Calculated properties

PBEsol ΔSCF on r2SCAN+rVV10 geometries run on hydroxylated wurtzite ZnO(10-10), with 3.0 terminal OH, 3.0 bridging OH and 3.0 H2O per nm², surface Zn atom (bonded to 3 O, and to Cl of the adsorbate; 1.6 Å below the adsorbate-free surface's top heavy atom) beside reacted MoO2Cl2 (split into ClHMoO3 (with OH from the slab, with no bond to the surface) and Cl (on Zn)), coverage 0.75 per nm² (remark: its lab check passed, but had no case like this; other products may be lower) finished: EB(Zn 2p3/2) − EB(substrate Zn 2p3/2) = 0.56 eV